Compound, Space group, Theory, Result
Np(PO₄)F₂, Pmmn, hybrid DFT (HSE06), calculated least direct gap 2.89 eV
Sc₅IrPt₄, P4/mmm, DFT (r2SCAN), states at the Fermi level per eV per atom of its element (Sc 3d) 0.41; states at the Fermi level per eV per atom of its element (Ir 5d) 0.42; states at the Fermi level per eV per atom of its element (Pt 5d) 0.23
Np3Rh4P4, Immm, DFT (r2SCAN), calculated band gap 0.00 eV
MoOF₂, Immm, hybrid DFT (HSE06), calculated band gap 0.00 eV
perovskite ErCrO₃, -, r2SCAN+U shifted to the HSE06 gap, refractive index at 589 nm (along a) 2.15; refractive index at 589 nm (along b) 2.11; refractive index at 589 nm (along c) 2.13
Sc₃Rh₅Si₂, P4/mbm, DFT (r2SCAN), unscreened plasma energy of free electrons 3.86 eV; least unscreened plasma energy over polarisations 1.11 eV; lowest plasmon 12.91 eV; sunlight absorbed by an opaque piece 44 %; daylight through a 10 nm film 33 %; width of hyperbolic range 0.00 eV
C₄SBr₄, Pc, r2SCAN+rVV10, electron density of states mass 1.6 m_e; effective density of conduction states at 300 K 5e+19 per cm³; distance to the next conduction band 0.15 eV; hole mass 6.0 m_e; hole density of states mass 11 m_e; effective density of valence states at 300 K 8.7e+20 per cm³
BiFeVO₅, P1̄, r2SCAN+U shifted to the HSE06 gap, calculated onset above band gap 0.10 eV; onset of direct absorption at 10 per μm 3.69 eV; direct absorption at 589 nm 0.00 per μm; efficiency of an ideal solar cell 0.5 μm thick by direct absorption 13.5 %
Sc₃Mn₂RhSi₃, Amm2, DFT (r2SCAN), largest spin moment within a sphere 3.51 μB; best other order less best altermagnet -35 meV per magnetic atom
RbCuMgS₂, Cmme, r2SCAN+rVV10, electron mass (along c) 0.40 m_e; electron mass (along b) 0.47 m_e; electron mass (along a) 0.51 m_e
InTe, P6₃/mmc, r2SCAN+rVV10, states at the Fermi level 0.31 per eV per atom
Ba₂PdAu₄Ge₃, P4̄m2, DFT (r2SCAN), states at Fermi level with spin-orbit coupling 0.46 per eV per atom